Simulation summary

- amorphous ternary oxide containing indium and gallium in a mole ratio of 1 to 1, O atom (bonded to 2 In and 2 Ga; 3.62 Å from the defect) at an O vacancy holding one H (charge -1; as H on metal; the missing O was bonded to 3 In and 1 Ga; nearest metals In at 1.6 Å, Ga at 1.7 Å, In at 2.4 Å, In at 2.4 Å and Ga at 3.6 Å): LAK on r2SCAN geometries (remark: such values missed their lab check; a learned potential made the glass; metals trap two of the electrons, and in HSE06 such forms are almost never as stable as charge +1) quadrupole coupling C_Q of ¹⁷O 3.42 MHz
- amorphous Ga-Zn oxide (Ga:Zn = 1:2), O atom (bonded to 1 Ga and 3 Zn; 3.08 Å from the defect) at an O vacancy holding one H (charge +1; as H on metal; the missing O was bonded to 4 Zn; nearest metals Zn at 1.7 Å, Zn at 2.0 Å, Zn at 2.2 Å, Zn at 2.7 Å and Zn at 3.2 Å): HSE06 on r2SCAN geometries (remark: such values missed their lab check; a learned potential made the glass) quadrupole coupling C_Q of ¹⁷O 1.93 MHz
- amorphous ternary oxide containing gallium and zinc in a mole ratio of 1 to 5, O atom (bonded to 3 Zn; to 4 Zn without the defect; 3.50 Å from the defect) at an O vacancy (charge +2; the missing O was bonded to 1 Ga and 3 Zn; nearest metals Zn at 2.0 Å, Zn at 2.4 Å, Zn at 2.6 Å, Ga at 2.6 Å and Zn at 3.0 Å): HSE06 on r2SCAN geometries (remark: such values missed their lab check; a learned potential made the glass) quadrupole coupling C_Q of ¹⁷O 4.99 MHz
- a-In–Ga–Zn–O with cation ratio In:Ga:Zn = 1:3:6, O atom (bonded to 2 Ga and 1 Zn; to 2 Ga and 2 Zn without the defect; 3.75 Å from the defect) at an O vacancy (charge +2; the missing O was bonded to 1 Ga and 3 Zn; nearest metals Zn at 2.2 Å, Ga at 2.3 Å, Zn at 2.5 Å, Zn at 2.6 Å and Ga at 3.1 Å): LAK on r2SCAN geometries (remark: such values missed their lab check; a learned potential made the glass; includes a lasting rearrangement of the glass) quadrupole coupling C_Q of ¹⁷O 3.82 MHz
- amorphous ternary oxide containing indium and zinc in a mole ratio of 5 to 1, O atom (bonded to 4 In at 2.17 to 2.24 Å), undefected host, quenched structure no. 3: r2SCAN with semicore states (remark: such values missed their lab check; a learned potential made the glass) quadrupole coupling C_Q of ¹⁷O 1.62 MHz
- amorphous ternary oxide containing indium and gallium in a mole ratio of 1 to 2, O atom (bonded to 1 In and 1 Ga; to 1 In and 2 Ga without the defect; 3.61 Å from the defect) at an O vacancy (charge +2; the missing O was bonded to 1 In and 2 Ga; nearest metals Ga at 2.1 Å, Ga at 2.2 Å, In at 2.9 Å, In at 3.3 Å and Ga at 3.4 Å): HSE06 on r2SCAN geometries (remark: such values missed their lab check; a learned potential made the glass) quadrupole coupling C_Q of ¹⁷O 5.10 MHz
- amorphous Ga₂O₃, O atom (bonded to 3 Ga; 3.40 Å from the defect) at an O vacancy holding one H (charge -1; as H on metal; the missing O was bonded to 3 Ga; nearest metals Ga at 1.9 Å, Ga at 1.9 Å, Ga at 2.0 Å, Ga at 2.6 Å and Ga at 3.2 Å): HSE06 on r2SCAN geometries (remark: such values missed their lab check; a learned potential made the glass; metals trap two of the electrons) quadrupole coupling C_Q of ¹⁷O 5.06 MHz
- amorphous In-Ga oxide (In:Ga = 3:1), O atom (bonded to 4 In; 3.14 Å from the defect) at an O vacancy holding two H (charge +2; as one H on metal and a hydroxyl; the missing O was bonded to 4 In; nearest metals In at 2.2 Å, In at 2.2 Å, In at 2.2 Å, In at 2.7 Å and In at 3.8 Å): LAK on r2SCAN geometries (remark: such values missed their lab check; a learned potential made the glass; the sign means little, as η is near 1) quadrupole coupling C_Q of ¹⁷O 1.84 MHz
- amorphous In-Ga-Zn oxide (In:Ga:Zn = 1:1:2), O atom (bonded to 1 Ga and 3 Zn; 3.30 Å from the defect) at an O vacancy with one H 3.7 Å away (charge -1; as H on metal; the missing O was bonded to 2 Ga and 1 Zn; the metals nearest to the vacant site are Zn at 1.4 Å, In at 1.9 Å, Zn at 2.3 Å, Ga at 3.0 Å and Zn at 3.3 Å): LAK on r2SCAN geometries (remark: such values missed their lab check; a learned potential made the glass; metals trap two of the electrons, and in HSE06 such forms are almost never as stable as charge +1; the sign means little, as η is near 1) quadrupole coupling C_Q of ¹⁷O 2.59 MHz
- a-In–Ga–Zn–O with cation ratio In:Ga:Zn = 1:3:2, O atom (bonded to 1 In, 1 Ga and 2 Zn; 2.60 Å from the defect) at an O vacancy holding one H (charge +1; as H on metal; the missing O was bonded to 2 Ga and 1 Zn; nearest metals Ga at 1.8 Å, Ga at 1.9 Å, Zn at 2.2 Å, Ga at 2.9 Å and Zn at 3.4 Å): DFT-r2SCAN (remark: such values missed their lab check; a learned potential made the glass) quadrupole coupling C_Q of ¹⁷O -2.00 MHz, field-gradient asymmetry η 0.09
- amorphous ternary oxide containing indium and zinc in a mole ratio of 2 to 1, O atom (bonded to 4 In; to 3 In without the defect; 2.60 Å from the defect) at an O vacancy holding two H (charge 0; as two H on metals; the missing O was bonded to 4 In; nearest metals In at 1.9 Å, In at 2.1 Å, In at 2.4 Å, In at 2.6 Å and In at 3.4 Å): LAK on r2SCAN geometries (remark: such values missed their lab check; a learned potential made the glass) quadrupole coupling C_Q of ¹⁷O -3.24 MHz
- a-In–Ga–Zn–O with cation ratio In:Ga:Zn = 1:2:1, O atom (bonded to 1 In and 2 Ga at 1.88 to 2.15 Å), undefected host, quenched structure no. 7: r2SCAN with semicore states (remark: such values missed their lab check; a learned potential made the glass; the sign means little, as η is near 1) quadrupole coupling C_Q of ¹⁷O 3.70 MHz
- amorphous Ga-Zn oxide (Ga:Zn = 5:1), O atom (bonded to 3 Ga and 1 Zn at 1.94 to 2.07 Å), defect-free, quenched sample 6: r2SCAN with semicore states (remark: such values missed their lab check; a learned potential made the glass) quadrupole coupling C_Q of ¹⁷O -3.22 MHz
- a-In–Ga–Zn–O with cation ratio In:Ga:Zn = 4:1:1, O atom (bonded to 1 In, 1 Ga and 2 Zn; 2.76 Å from the defect) at an O vacancy holding one H (charge -1; as H on metal; the missing O was bonded to 2 In, 1 Ga and 1 Zn; nearest metals In at 1.7 Å, Ga at 1.8 Å, Zn at 2.3 Å, In at 2.5 Å and Zn at 3.8 Å): HSE06 on r2SCAN geometries (remark: such values missed their lab check; a learned potential made the glass; metals trap two of the electrons, and in HSE06 such forms are almost never as stable as charge +1) quadrupole coupling C_Q of ¹⁷O 3.32 MHz
- amorphous ternary oxide containing indium and gallium in a mole ratio of 2 to 1, O atom (bonded to 2 In and 2 Ga at 1.87 to 2.47 Å), undefected host, quenched structure no. 3: r2SCAN with semicore states (remark: such values missed their lab check; a learned potential made the glass; the sign means little, as η is near 1) quadrupole coupling C_Q of ¹⁷O 3.41 MHz
- a-In–Ga–Zn–O with cation ratio In:Ga:Zn = 5:1:3, O atom (bonded to 1 In and 2 Ga; 1.82 Å from the defect) at interstitial H (charge -1; as a hydroxyl; nearest metals Zn at 2.6 Å, In at 2.6 Å, Ga at 2.6 Å, Zn at 2.6 Å and Ga at 2.7 Å): LAK on r2SCAN geometries (remark: such values missed their lab check; a learned potential made the glass; it may ionize in a larger cell; metals trap two of the electrons, and in HSE06 such forms are almost never as stable as charge +1; includes a lasting rearrangement of the glass) quadrupole coupling C_Q of ¹⁷O 4.59 MHz